Relaxed structures from a DFT study of interstitial O near the interface of amorphous SiO2 on amorphous InGaZnO4 (model 2)

They can include metastable forms and reference structures, such as a clean host or a free molecule. Learned potentials proposed many of the starting structures, and made any amorphous part.

A periodic cell (Ga20In20O151Si35Zn20), relaxed in r2SCAN:
246
Lattice="11 0 0 0 11 0 0 0 26.7144" pbc="T T T"
O 7.053 4.269 0.107
In 8.564 6.105 0.081
In 0.048 9.068 0.053
O 3.486 9.095 0.144
Zn 9.01 1.134 0.253
O 7.013 1.638 0.25
Zn 10.646 3.55 0.623
O 6.771 7.109 0.731
O 6.869 9.711 0.921
O 9.768 10.525 1.024
Ga 2.576 10.548 1.123
O 9.748 7.741 1.203
Zn 2.706 7.583 1.254
Zn 6.087 0.46 1.482
O 6.495 4.24 1.478
Zn 2.336 2.579 1.697
O 3.96 6.209 1.668
O 4.264 0.027 1.849
O 9.5 2.395 1.793
O 1.446 9.193 1.824
O 0.986 4.079 2.011
O 9.069 5.308 2.081
O 1.643 0.868 2.161
Zn 10.73 6.477 2.321
In 8.489 9.175 2.271
Zn 10.576 0.709 2.447
In 5.838 6.305 2.426
In 7.932 3.346 2.775
O 1.492 6.82 2.916
O 3.5 3.296 2.997
In 2.861 5.245 3.193
O 6.562 1.785 3.278
O 7.502 7.567 3.425
Ga 4.535 10.174 3.486
Ga 1.596 8.564 3.642
O 8.918 10.758 3.564
O 3.488 8.697 3.719
In 0.127 3.583 3.833
O 6.341 10.095 3.776
O 6.831 5.021 3.851
Ga 8.529 5.971 3.853
Zn 4.791 2.332 4.018
O 0.155 1.599 4.23
Zn 1.924 0.802 4.268
O 9.208 4.023 4.439
O 4.45 6.192 4.403
O 10.114 6.699 4.421
Ga 7.336 0.542 4.503
O 3.858 0.565 4.519
O 0.899 9.988 4.628
Zn 10.087 0.083 5.147
O 1.567 4.626 5.095
Zn 6.871 8.566 5.092
Ga 5.711 5.135 5.408
Ga 3.713 7.651 5.423
O 8.619 1.331 5.646
O 4.591 3.576 5.613
O 1.783 7.746 5.557
O 5.002 8.961 5.96
Ga 2.783 3.581 6.137
In 0.252 6.309 6.143
O 8.256 9.528 6.107
O 6.181 0.911 6.236
O 6.636 6.72 6.185
O 2.33 1.778 6.264
In 4.309 0.009 6.522
In 9.027 3.227 6.452
O 7.035 4.199 6.482
Ga 1.079 9.453 6.469
O 10.966 10.947 6.935
O 3.979 6.606 7.012
O 9.551 5.293 7.137
Zn 7.872 0.363 7.31
Zn 6.138 2.644 7.28
O 2.667 9.873 7.283
Ga 0.882 1.455 7.42
O 10.882 2.995 7.441
Ga 7.734 5.775 7.364
O 10.858 8.293 7.449
Zn 5.53 7.734 7.506
Ga 9.034 8.811 7.576
O 2.808 4.076 7.9
O 8.041 2.229 8.152
O 1.072 6.07 8.198
Ga 2.973 5.915 8.361
O 8.21 7.381 8.389
O 4.42 0.604 8.583
Zn 0.014 4.478 8.696
O 8.376 10.101 8.792
Zn 3.339 2.467 8.866
O 5.408 3.036 9.021
O 1.661 1.402 9.093
O 7.197 5.222 9.111
O 5.404 8.732 9.064
Ga 0.663 7.796 9.231
In 3.52 9.706 9.186
O 2.578 7.729 9.544
Ga 8.6 2.679 9.827
O 4.168 5.732 9.81
Ga 8.724 6.155 9.841
Ga 5.652 4.619 9.937
O 0.511 9.559 10.031
Zn 9.839 10.553 10.02
O 9.96 1.486 10.186
O 9.498 4.362 10.165
O 10.342 7.047 10.256
In 7.035 8.93 10.299
In 5.27 1.319 10.438
Ga 0.693 1.978 10.522
O 3.677 2.614 10.847
O 1.043 3.801 10.828
O 7.352 2.145 11.115
Ga 3.701 7.073 11.12
O 3.498 10.592 11.068
O 7.888 7.114 11.195
O 6.103 10.608 11.321
O 8.736 9.729 11.527
Ga 2.743 3.904 11.652
In 1.57 10.11 11.742
O 5.89 4.725 11.772
Zn 10.585 4.664 11.921
O 5.304 7.852 11.866
O 0.919 1.097 12.107
O 2.982 5.677 12.227
In 9.664 7.94 12.259
O 2.708 8.26 12.271
In 7.648 0.391 12.441
Zn 6.928 3.38 12.684
In 6.692 6.404 12.776
In 4.404 9.634 12.762
O 10.778 6.29 12.864
Zn 1.473 7.026 13.15
O 0.3 9.068 13.293
O 2.611 3.406 13.425
O 6.194 1.822 13.492
O 8.091 4.733 13.527
O 10.354 3.463 13.62
O 8.165 7.585 13.838
O 2.447 10.481 13.802
O 9.001 0.742 13.854
In 0.967 2.098 13.897
In 3.488 5.068 14.25
O 5.604 10.465 14.206
O 5.293 6.215 14.416
Si 1.137 9.849 14.481
Si 9.184 4.103 14.579
Si 5.625 0.983 14.767
O 0.178 0.068 15.008
O 2.176 6.487 15.049
Si 9.534 0 15.152
O 4.173 1.538 15.247
O 8.959 9.517 15.338
O 8.303 3.043 15.44
Si 8.168 8.123 15.361
O 4.025 8.228 15.602
O 1.656 2.474 15.741
O 9.857 5.032 15.75
Si 5.306 7.239 15.709
O 1.429 8.895 15.745
O 6.602 8.158 15.806
Si 2.518 7.747 16.026
O 6.615 1.149 16.057
Si 3.182 2.422 16.146
O 3.89 3.997 16.158
O 9.207 0.809 16.504
Si 7.995 1.873 16.506
O 8.877 7.258 16.508
O 5.112 6.23 16.962
Si 9.396 5.85 17.076
Si 4.659 4.756 17.434
O 2.54 7.464 17.601
O 3.191 1.98 17.688
O 5.916 3.89 17.874
O 8.222 5.087 17.887
O 7.981 2.442 18.018
O 10.548 6.17 18.165
O 0.758 0.824 18.385
Si 7.402 3.855 18.525
O 3.647 4.858 18.661
Si 2.03 1.8 18.793
Si 2.561 7.932 19.148
O 9.84 9.819 19.226
O 1.421 3.218 19.272
O 2.966 9.481 19.343
Si 10.849 0.085 19.524
Si 10.851 6.579 19.712
O 1.113 7.577 19.745
O 2.885 1.086 19.977
O 3.628 7.087 19.999
O 7.381 3.927 20.135
Si 3.812 5.501 20.149
O 9.941 1.189 20.312
O 9.684 7.469 20.425
O 0.152 5.191 20.515
Si 2.545 10.586 20.465
Si 9.282 9.036 20.585
O 0.948 10.501 20.575
Si 1.283 4.03 20.668
O 5.29 5.344 20.712
O 2.686 4.77 21.041
O 7.692 9.094 20.957
Si 6.503 4.524 21.368
Si 9.377 0.657 21.746
O 7.751 0.604 21.815
O 1.002 2.906 21.796
O 9.814 10.047 21.801
O 3.185 10.352 21.899
O 5.819 3.326 22.208
Si 7.244 10.081 22.2
O 7.363 5.518 22.276
O 5.662 9.898 22.343
O 10 1.593 22.902
Si 4.354 10.604 22.962
O 4.733 1.151 23.194
Si 0.434 2.309 23.177
O 8.819 7.538 23.324
O 9.681 5.114 23.367
Si 5.207 2.643 23.515
Si 8.316 5.995 23.498
O 7.889 9.875 23.685
O 1.317 1.231 24.028
O 3.873 3.385 24.122
O 0.452 3.523 24.229
O 0.987 6.06 24.267
O 3.835 9.978 24.348
Si 8.895 8.79 24.358
Si 10.808 4.965 24.492
O 6.367 2.72 24.664
O 3.278 7.394 24.819
O 10.352 9.233 24.826
O 7.682 5.793 24.935
Si 2.096 6.43 25.387
Si 4.001 8.748 25.377
O 5.598 8.514 25.473
Si 1.145 1.286 25.656
Si 3.389 3.535 25.658
O 8.165 8.371 25.777
O 2.762 4.998 25.894
O 10.269 4.978 26.045
O 10.722 1.848 26.19
O 2.292 2.414 26.228
Si 6.261 2.906 26.264
O 1.518 10.849 26.288
O 4.673 3.119 26.591
O 1.338 7.195 26.59
Si 6.753 8.482 26.571

A periodic cell (Ga20In20O151Si35Zn20), relaxed in r2SCAN:
246
Lattice="11 0 0 0 11 0 0 0 26.7144" pbc="T T T"
In 8.345 5.731 0.049
In 0.04 9.026 0.124
O 6.941 1.391 0.184
Zn 8.989 1.112 0.253
O 7.234 3.901 0.517
Zn 10.641 3.507 0.626
O 6.676 6.879 0.711
O 6.888 9.505 0.837
O 4.269 8.35 0.866
Zn 5.841 0.089 1.003
O 9.774 10.54 1.017
Ga 2.483 10.637 1.208
Zn 2.671 7.327 1.352
O 9.812 7.829 1.381
Zn 2.243 2.638 1.727
O 9.473 2.385 1.784
O 3.945 5.884 1.783
O 1.545 9.163 1.798
O 4.184 0.086 1.859
O 0.902 4.13 2.03
O 9.018 5.325 2.069
O 1.537 0.916 2.203
In 8.503 9.218 2.273
Zn 10.711 6.475 2.378
Zn 10.5 0.748 2.501
In 7.851 3.432 2.6
In 5.664 6.636 2.554
O 1.502 6.819 2.974
O 3.26 3.184 3.216
O 6.547 2.015 3.396
In 2.83 5.197 3.392
O 7.425 7.637 3.43
Ga 4.529 10.234 3.493
O 8.895 10.825 3.545
O 6.717 5.066 3.646
Ga 1.618 8.592 3.647
In 0.033 3.612 3.841
Ga 8.449 5.991 3.814
O 3.504 8.746 3.799
O 6.334 10.185 3.755
Zn 4.763 2.364 4.058
Zn 1.896 0.891 4.306
O 0.111 1.647 4.311
Ga 7.318 0.669 4.442
O 9.102 4.058 4.401
O 10.045 6.693 4.416
O 3.826 0.588 4.537
O 4.43 6.285 4.466
O 0.878 10.009 4.612
Zn 6.867 8.67 5.106
Zn 10.04 0.061 5.172
O 1.49 4.652 5.154
Ga 5.723 5.15 5.342
Ga 3.694 7.736 5.509
O 4.539 3.664 5.62
O 1.754 7.77 5.571
O 8.598 1.333 5.661
O 5.042 9.01 6.007
In 0.203 6.344 6.146
O 6.646 6.73 6.134
O 8.306 9.554 6.085
O 6.151 0.964 6.244
Ga 2.741 3.606 6.171
O 2.328 1.798 6.305
In 9.009 3.238 6.415
O 7.022 4.219 6.417
In 4.295 0.045 6.535
Ga 1.063 9.47 6.461
O 10.958 10.953 6.945
O 9.531 5.3 7.136
O 3.957 6.682 7.066
Zn 7.832 0.39 7.3
Zn 6.124 2.688 7.273
Ga 7.719 5.784 7.333
O 2.669 9.859 7.265
Ga 0.853 1.47 7.426
O 10.851 3.006 7.439
O 10.836 8.308 7.449
Zn 5.572 7.734 7.514
Ga 9.019 8.832 7.58
O 2.773 4.106 7.93
O 8.017 2.27 8.138
O 1.042 6.092 8.203
Ga 2.945 5.948 8.382
O 8.174 7.398 8.368
O 4.396 0.608 8.597
Zn 10.989 4.493 8.683
O 8.342 10.124 8.782
Zn 3.312 2.48 8.872
O 5.379 3.055 9.01
O 1.636 1.413 9.097
O 7.17 5.234 9.079
O 5.391 8.723 9.077
Ga 0.636 7.808 9.229
In 3.513 9.7 9.178
O 2.55 7.739 9.56
Ga 8.579 2.7 9.812
O 4.15 5.747 9.821
Ga 8.692 6.169 9.823
Ga 5.631 4.636 9.926
O 0.48 9.569 10.028
Zn 9.813 10.567 10.007
O 9.931 1.5 10.181
O 9.472 4.38 10.159
O 10.304 7.066 10.245
In 7.014 8.946 10.307
In 5.256 1.333 10.431
Ga 0.665 1.986 10.523
O 3.662 2.62 10.849
O 1.02 3.806 10.832
O 7.334 2.157 11.102
Ga 3.687 7.084 11.129
O 3.478 10.587 11.061
O 7.862 7.121 11.185
O 6.083 10.623 11.322
O 8.717 9.737 11.518
Ga 2.721 3.909 11.648
In 1.552 10.112 11.732
O 5.884 4.735 11.761
Zn 10.559 4.672 11.913
O 5.287 7.861 11.878
O 0.892 1.096 12.102
O 2.961 5.683 12.224
In 9.647 7.948 12.246
O 2.691 8.265 12.278
In 7.637 0.406 12.428
Zn 6.914 3.388 12.675
In 6.681 6.411 12.773
In 4.383 9.644 12.761
O 10.758 6.297 12.855
Zn 1.452 7.03 13.145
O 0.287 9.073 13.289
O 2.597 3.411 13.421
O 6.191 1.826 13.484
O 8.072 4.734 13.535
O 10.334 3.463 13.608
O 8.162 7.577 13.835
O 2.436 10.492 13.795
O 8.986 0.716 13.852
In 0.949 2.102 13.885
In 3.478 5.078 14.234
O 5.586 10.469 14.201
O 5.287 6.215 14.412
Si 1.131 9.853 14.474
Si 9.171 4.097 14.577
Si 5.612 0.986 14.754
O 0.172 0.07 15.005
O 2.164 6.491 15.039
Si 9.53 10.978 15.147
O 4.159 1.553 15.218
O 8.983 9.485 15.345
O 8.299 3.025 15.434
Si 8.167 8.105 15.362
O 4.021 8.231 15.591
O 1.637 2.489 15.727
Si 5.303 7.243 15.701
O 1.428 8.901 15.739
O 9.852 5.014 15.754
O 6.599 8.163 15.797
O 6.596 1.143 16.049
Si 2.514 7.749 16.013
Si 3.168 2.439 16.113
O 3.883 4.011 16.135
O 9.19 0.782 16.498
Si 7.984 1.85 16.492
O 8.85 7.226 16.516
O 5.109 6.237 16.958
Si 9.4 5.829 17.085
Si 4.666 4.754 17.411
O 2.543 7.453 17.585
O 3.184 2 17.653
O 5.933 3.887 17.82
O 8.253 5.054 17.924
O 7.976 2.408 18.007
O 10.565 6.168 18.159
O 0.753 0.834 18.382
Si 7.4 3.819 18.51
O 3.669 4.834 18.653
Si 2.031 1.813 18.762
Si 2.592 7.915 19.133
O 9.882 9.809 19.248
O 1.423 3.219 19.271
O 2.997 9.468 19.315
Si 10.878 0.083 19.539
Si 10.882 6.556 19.708
O 1.159 7.539 19.751
O 2.915 1.097 19.918
O 3.679 7.076 19.967
O 7.339 3.837 20.118
Si 3.831 5.486 20.136
O 9.977 1.164 20.366
O 9.733 7.45 20.437
Si 2.594 10.6 20.415
O 0.155 5.168 20.519
Si 9.348 9.015 20.608
O 1.002 10.502 20.566
Si 1.299 4.022 20.673
O 5.29 5.295 20.73
O 2.69 4.785 21.031
O 7.766 9.067 20.992
Si 6.51 4.468 21.362
Si 9.467 0.612 21.813
O 1.054 2.9 21.813
O 9.897 10 21.838
O 3.282 10.428 21.831
O 7.848 0.553 21.945
O 7.424 5.477 22.194
O 5.863 3.309 22.278
O 5.739 9.896 22.31
Si 7.33 10.021 22.259
Si 4.442 10.624 22.904
O 10.108 1.546 22.957
Si 0.526 2.299 23.209
O 4.841 1.132 23.283
O 9.675 4.978 23.4
O 8.863 7.383 23.385
Si 8.303 5.856 23.495
Si 5.291 2.639 23.61
O 7.918 9.715 23.748
O 1.429 1.24 24.065
O 3.939 3.35 24.211
O 3.882 9.889 24.216
O 0.539 3.512 24.264
O 0.971 6.045 24.311
Si 8.918 8.622 24.43
Si 10.815 4.918 24.52
O 6.433 2.751 24.764
O 3.285 7.36 24.817
O 7.548 5.569 24.864
O 10.352 9.126 24.896
Si 4.128 8.673 25.21
O 5.701 8.369 25.314
Si 2.107 6.4 25.407
Si 1.202 1.291 25.687
Si 3.466 3.531 25.746
O 8.198 8.086 25.818
O 2.796 4.988 25.921
O 10.237 4.935 26.056
O 10.764 1.83 26.198
O 2.349 2.412 26.307
O 1.571 10.842 26.302
Si 6.35 2.846 26.387
Si 6.742 8.238 26.538
O 1.395 7.196 26.612
O 4.751 3.149 26.696
O 3.736 9.389 26.666

A periodic cell (Ga20In20O151Si35Zn20), relaxed in r2SCAN:
246
Lattice="11 0 0 0 11 0 0 0 26.7144" pbc="T T T"
In 10.934 9.07 0.033
O 6.944 1.409 0.143
In 8.397 5.708 0.069
O 3.446 9.133 0.118
Zn 8.979 1.159 0.231
O 7.225 3.909 0.534
Zn 10.682 3.511 0.619
O 6.836 6.893 0.787
Zn 5.857 0.122 0.965
O 6.779 9.448 0.958
O 9.702 10.555 0.987
Ga 2.501 10.553 1.109
Zn 2.497 7.644 1.213
O 4.195 6.812 1.298
O 9.778 7.822 1.322
Zn 2.285 2.594 1.693
O 4.208 5.356 1.701
O 4.2 0.061 1.809
O 9.505 2.393 1.787
O 1.383 9.215 1.839
O 0.96 4.123 2.007
O 1.579 0.874 2.143
O 9.095 5.303 2.08
Zn 10.77 6.515 2.303
In 8.51 9.223 2.287
Zn 10.54 0.73 2.453
In 7.884 3.437 2.603
In 5.812 6.663 2.618
O 1.59 6.828 2.886
O 3.254 3.157 3.217
In 2.827 5.187 3.31
O 6.577 2.02 3.389
O 7.542 7.646 3.508
Ga 4.561 10.27 3.468
O 8.935 10.832 3.549
O 6.799 5.078 3.679
Ga 1.617 8.602 3.655
O 3.514 8.785 3.73
In 0.07 3.616 3.813
Ga 8.557 5.976 3.832
O 6.362 10.192 3.773
Zn 4.795 2.39 4.041
Zn 1.94 0.894 4.238
O 0.163 1.652 4.268
Ga 7.354 0.677 4.44
O 9.156 4.071 4.414
O 4.465 6.31 4.355
O 10.164 6.697 4.377
O 3.861 0.613 4.518
O 0.907 10.034 4.63
O 1.527 4.665 5.126
Zn 6.892 8.694 5.134
Zn 10.094 0.111 5.156
Ga 5.747 5.166 5.338
Ga 3.72 7.745 5.439
O 1.787 7.782 5.526
O 4.561 3.702 5.584
O 8.63 1.357 5.654
O 5.04 9.018 5.98
Ga 2.77 3.62 6.148
In 0.253 6.341 6.141
O 6.639 6.738 6.146
O 8.32 9.578 6.111
O 6.176 0.974 6.246
O 2.375 1.809 6.308
In 9.042 3.257 6.424
O 7.046 4.228 6.422
In 4.305 0.073 6.524
Ga 1.085 9.499 6.464
O 3.965 6.663 6.994
O 10.979 10.982 6.95
O 9.553 5.325 7.118
Zn 7.871 0.392 7.292
Zn 6.171 2.689 7.281
Ga 7.736 5.799 7.334
O 2.692 9.874 7.265
Ga 0.892 1.491 7.424
O 10.894 3.031 7.433
O 10.874 8.324 7.443
Zn 5.546 7.743 7.5
Ga 9.054 8.843 7.59
O 2.808 4.118 7.911
O 8.055 2.274 8.14
O 1.072 6.101 8.193
Ga 2.978 5.959 8.355
O 8.206 7.407 8.368
O 4.42 0.621 8.594
Zn 0.031 4.501 8.698
O 8.373 10.13 8.794
Zn 3.342 2.499 8.865
O 5.407 3.065 9.006
O 1.668 1.43 9.098
O 7.199 5.242 9.078
O 5.41 8.733 9.063
Ga 0.666 7.821 9.228
In 3.535 9.721 9.179
O 2.579 7.75 9.544
Ga 8.606 2.706 9.819
O 4.181 5.769 9.798
Ga 8.721 6.177 9.822
Ga 5.656 4.647 9.921
O 0.508 9.579 10.032
Zn 9.838 10.578 10.021
O 9.961 1.51 10.186
O 9.5 4.389 10.157
O 10.335 7.073 10.242
In 7.039 8.95 10.294
In 5.279 1.344 10.431
Ga 0.695 1.995 10.525
O 3.689 2.64 10.847
O 1.045 3.819 10.826
O 7.356 2.162 11.103
Ga 3.706 7.088 11.122
O 3.497 10.6 11.065
O 7.886 7.127 11.183
O 6.104 10.627 11.31
O 8.739 9.742 11.525
Ga 2.743 3.919 11.655
In 1.572 10.121 11.741
O 5.903 4.745 11.754
Zn 10.584 4.679 11.916
O 5.307 7.869 11.867
O 0.919 1.108 12.106
O 2.99 5.69 12.227
In 9.665 7.951 12.25
O 2.711 8.27 12.273
In 7.647 0.405 12.433
Zn 6.926 3.394 12.672
In 6.693 6.42 12.771
In 4.405 9.647 12.756
O 10.784 6.304 12.857
Zn 1.474 7.048 13.164
O 0.308 9.071 13.297
O 2.6 3.424 13.428
O 6.195 1.835 13.481
O 8.085 4.742 13.528
O 10.347 3.47 13.609
O 8.171 7.587 13.834
O 2.451 10.492 13.8
O 8.997 0.733 13.852
In 0.959 2.109 13.895
O 5.615 10.473 14.191
In 3.478 5.085 14.255
O 5.288 6.227 14.41
Si 1.144 9.859 14.483
Si 9.179 4.106 14.574
Si 5.625 0.99 14.753
O 0.179 0.076 15.003
O 2.18 6.505 15.077
Si 9.536 10.993 15.148
O 4.168 1.537 15.223
O 8.978 9.504 15.342
O 8.303 3.038 15.431
Si 8.174 8.116 15.361
O 4.032 8.243 15.613
O 1.653 2.479 15.738
O 9.857 5.025 15.749
Si 5.307 7.245 15.707
O 6.607 8.16 15.802
O 1.438 8.915 15.754
O 6.608 1.153 16.047
Si 3.182 2.418 16.132
O 3.899 3.989 16.146
Si 2.527 7.77 16.05
O 9.201 0.801 16.499
Si 7.992 1.867 16.494
O 8.867 7.242 16.511
O 5.105 6.23 16.955
Si 9.403 5.839 17.079
Si 4.659 4.752 17.423
O 2.556 7.519 17.632
O 3.195 1.954 17.668
O 5.923 3.899 17.87
O 8.245 5.072 17.911
O 7.978 2.429 18.007
O 10.569 6.169 18.152
O 0.77 0.776 18.384
Si 7.406 3.839 18.525
O 3.627 4.84 18.635
Si 2.035 1.768 18.773
O 1.405 3.182 19.241
Si 2.579 7.92 19.2
O 9.88 9.769 19.229
Si 10.864 0.05 19.534
O 2.998 9.455 19.466
Si 10.859 6.545 19.71
O 1.13 7.533 19.779
O 2.899 1.081 19.964
O 3.647 7.041 20.014
O 7.377 3.869 20.136
Si 3.796 5.449 20.137
O 9.93 1.138 20.313
O 9.686 7.424 20.424
O 0.13 5.142 20.497
Si 2.557 10.608 20.529
Si 1.264 3.982 20.643
Si 9.29 8.991 20.576
O 0.958 10.512 20.614
O 5.261 5.234 20.701
O 7.695 9.058 20.919
O 2.659 4.728 21.021
Si 6.491 4.453 21.367
O 7.768 0.554 21.84
Si 9.39 0.598 21.755
O 0.994 2.849 21.764
O 9.812 9.985 21.807
O 3.165 10.492 21.993
O 7.329 5.493 22.242
O 5.634 9.912 22.232
Si 7.228 10.031 22.165
O 5.859 3.263 22.254
O 10.029 1.523 22.909
Si 4.406 10.618 22.998
Si 0.454 2.263 23.161
O 4.869 1.115 23.371
O 9.603 5.006 23.388
O 8.793 7.426 23.357
Si 8.245 5.901 23.508
Si 5.293 2.643 23.616
O 7.8 9.748 23.665
O 1.361 1.22 24.028
O 3.934 3.371 24.186
O 0.461 3.488 24.196
O 0.934 6.01 24.251
Si 8.836 8.702 24.359
O 3.955 9.904 24.359
Si 10.77 4.901 24.474
O 6.444 2.827 24.755
O 3.185 7.382 24.807
O 10.274 9.225 24.801
O 7.538 5.653 24.911
Si 2.034 6.391 25.376
Si 3.989 8.672 25.394
O 5.552 8.278 25.538
Si 1.155 1.288 25.652
Si 3.439 3.535 25.718
O 8.147 8.239 25.779
O 2.743 4.982 25.903
O 10.233 4.904 26.027
O 10.73 1.856 26.172
O 2.326 2.395 26.256
O 1.469 10.834 26.272
Si 6.338 2.875 26.377
O 1.228 7.155 26.557
Si 6.752 8.23 26.584
O 4.726 3.122 26.664

A periodic cell (Ga20In20O151Si35Zn20), relaxed in r2SCAN:
246
Lattice="11 0 0 0 11 0 0 0 26.7144" pbc="T T T"
In 10.934 9.063 0.016
O 6.861 1.496 0.137
O 3.439 9.081 0.11
In 8.637 5.968 0.193
Zn 8.908 1.207 0.305
O 6.368 4.112 0.446
Zn 10.752 3.47 0.6
O 7.809 3.977 0.678
O 6.804 6.931 0.779
O 6.741 9.489 0.921
Zn 5.837 0.159 0.979
O 9.662 10.547 1.002
Ga 2.48 10.512 1.09
Zn 2.634 7.564 1.226
O 9.703 7.782 1.228
Zn 2.407 2.525 1.732
O 3.97 6.276 1.672
O 4.177 0.029 1.795
O 1.391 9.168 1.827
O 9.631 2.393 1.876
O 1.089 4.04 1.991
O 1.61 0.85 2.143
O 9.27 5.386 2.241
In 8.445 9.25 2.274
Zn 10.754 6.653 2.416
Zn 10.573 0.693 2.471
In 5.76 6.616 2.57
In 8.017 3.44 2.756
O 3.616 3.329 2.926
O 1.531 6.843 2.962
In 2.876 5.232 3.164
O 6.66 2.011 3.402
O 7.493 7.663 3.466
Ga 4.573 10.265 3.463
O 8.969 10.804 3.578
O 6.834 5.089 3.672
Ga 1.655 8.603 3.66
O 3.552 8.758 3.712
O 6.381 10.205 3.743
In 0.108 3.608 3.764
Ga 8.554 6.049 3.9
Zn 4.863 2.406 4.027
Zn 1.949 0.835 4.282
O 0.211 1.649 4.288
O 4.483 6.254 4.4
O 3.887 0.64 4.49
Ga 7.384 0.661 4.473
O 9.238 4.103 4.494
O 10.083 6.863 4.526
O 0.956 10.028 4.638
O 1.587 4.64 5.065
Zn 6.901 8.691 5.123
Zn 10.125 0.119 5.174
Ga 5.769 5.152 5.344
Ga 3.751 7.71 5.447
O 4.602 3.653 5.595
O 1.827 7.784 5.563
O 8.665 1.36 5.673
O 5.052 9.018 5.963
Ga 2.8 3.626 6.136
O 6.688 6.737 6.133
O 8.303 9.587 6.13
O 6.204 0.963 6.238
In 0.277 6.338 6.158
O 2.417 1.802 6.314
O 7.079 4.226 6.419
In 4.32 0.089 6.518
In 9.092 3.249 6.469
Ga 1.118 9.482 6.48
O 4.018 6.665 7.022
O 0.016 10.977 6.951
O 9.586 5.311 7.178
Zn 7.888 0.39 7.311
Zn 6.187 2.692 7.273
Ga 7.766 5.795 7.339
O 2.717 9.897 7.277
Ga 0.934 1.482 7.435
O 10.938 3.021 7.471
Zn 5.597 7.758 7.492
O 10.893 8.327 7.462
Ga 9.07 8.84 7.589
O 2.84 4.121 7.899
O 8.069 2.27 8.156
O 1.104 6.101 8.2
Ga 3.007 5.96 8.361
O 8.221 7.408 8.373
O 4.457 0.622 8.595
Zn 0.057 4.505 8.729
O 8.398 10.126 8.805
Zn 3.37 2.506 8.863
O 5.43 3.067 9.006
O 1.705 1.42 9.111
O 7.213 5.245 9.081
O 5.441 8.738 9.062
Ga 0.686 7.822 9.24
In 3.568 9.724 9.184
O 2.601 7.758 9.553
Ga 8.621 2.7 9.837
O 4.191 5.761 9.814
Ga 8.738 6.173 9.827
Ga 5.673 4.647 9.925
O 0.52 9.576 10.048
Zn 9.853 10.575 10.038
O 9.982 1.507 10.191
O 9.505 4.383 10.183
O 10.355 7.064 10.247
In 7.061 8.951 10.302
In 5.3 1.345 10.434
Ga 0.717 1.99 10.526
O 3.714 2.648 10.847
O 1.056 3.818 10.824
O 7.37 2.153 11.119
Ga 3.718 7.088 11.131
O 3.514 10.6 11.072
O 7.903 7.124 11.191
O 6.116 10.624 11.322
O 8.75 9.742 11.54
Ga 2.756 3.918 11.654
In 1.588 10.12 11.749
O 5.922 4.743 11.758
Zn 10.588 4.667 11.932
O 5.32 7.866 11.875
O 0.934 1.108 12.112
O 3.001 5.687 12.234
In 9.679 7.948 12.258
O 2.724 8.27 12.284
In 7.653 0.398 12.455
Zn 6.933 3.39 12.683
In 6.706 6.417 12.778
In 4.42 9.647 12.763
O 10.792 6.297 12.865
Zn 1.486 7.034 13.155
O 0.311 9.074 13.299
O 2.609 3.415 13.425
O 6.204 1.835 13.501
O 8.089 4.734 13.547
O 10.352 3.461 13.627
O 8.18 7.587 13.843
O 2.451 10.493 13.813
O 8.998 0.729 13.879
In 0.971 2.102 13.903
O 5.62 10.474 14.206
In 3.491 5.068 14.26
O 5.296 6.217 14.418
Si 1.144 9.854 14.49
Si 9.182 4.095 14.592
Si 5.632 0.99 14.772
O 0.181 0.067 15.024
O 2.179 6.486 15.059
O 4.175 1.539 15.242
Si 9.538 10.989 15.175
Si 8.172 8.113 15.372
O 8.98 9.499 15.366
O 8.308 3.032 15.458
O 4.027 8.225 15.624
O 1.66 2.481 15.746
Si 5.309 7.236 15.715
O 9.854 5.019 15.765
O 6.602 8.161 15.801
O 1.435 8.897 15.753
Si 2.518 7.744 16.04
O 6.611 1.151 16.071
Si 3.186 2.414 16.152
O 3.899 3.987 16.168
O 9.201 0.796 16.527
Si 7.993 1.865 16.525
O 8.85 7.231 16.525
O 5.119 6.223 16.966
Si 9.389 5.83 17.092
Si 4.661 4.752 17.443
O 2.528 7.455 17.614
O 3.189 1.943 17.686
O 5.915 3.889 17.899
O 8.234 5.065 17.932
O 7.971 2.429 18.04
O 10.556 6.157 18.162
O 0.742 0.791 18.366
Si 7.396 3.839 18.56
O 3.635 4.85 18.659
Si 2.015 1.766 18.778
O 1.405 3.191 19.238
Si 2.542 7.908 19.166
O 9.826 9.768 19.19
O 2.939 9.458 19.368
Si 10.813 0.051 19.491
Si 10.838 6.545 19.716
O 1.099 7.545 19.767
O 2.853 1.058 19.979
O 3.607 7.062 20.018
O 7.353 3.897 20.174
Si 3.789 5.474 20.155
O 9.873 1.143 20.256
O 9.662 7.429 20.42
O 0.129 5.149 20.509
Si 9.251 8.995 20.547
Si 2.496 10.565 20.478
Si 1.26 3.985 20.644
O 0.899 10.489 20.567
O 5.265 5.319 20.725
O 7.655 9.04 20.895
O 2.659 4.726 21.032
Si 6.434 4.452 21.4
Si 9.309 0.621 21.694
O 0.969 2.834 21.744
O 7.687 0.546 21.777
O 9.756 10.014 21.767
O 3.102 10.331 21.929
Si 7.188 10.016 22.14
O 5.684 3.237 22.163
O 5.599 9.858 22.243
O 7.245 5.381 22.412
O 9.913 1.59 22.832
Si 4.321 10.539 22.944
Si 0.368 2.253 23.12
O 4.688 1.074 23.242
O 8.712 7.416 23.349
O 9.598 5.008 23.411
Si 5.08 2.602 23.498
Si 8.232 5.876 23.601
O 7.798 9.771 23.632
O 1.184 1.128 23.979
O 3.706 3.311 24.063
O 0.45 3.471 24.166
O 0.921 6.019 24.235
Si 8.81 8.704 24.331
O 3.881 9.87 24.335
Si 10.777 4.891 24.483
O 6.212 2.768 24.665
O 3.193 7.322 24.805
O 10.268 9.175 24.775
O 7.672 5.684 25.071
Si 2.008 6.371 25.38
Si 3.961 8.64 25.367
O 5.53 8.274 25.504
Si 0.973 1.208 25.602
Si 3.188 3.43 25.593
O 8.118 8.304 25.769
O 2.667 4.928 25.883
O 10.552 1.794 26.104
O 10.336 4.906 26.06
O 2.058 2.368 26.168
Si 6.027 2.784 26.268
O 1.38 10.789 26.27
O 4.41 2.845 26.532
O 1.268 7.163 26.58
Si 6.72 8.255 26.561
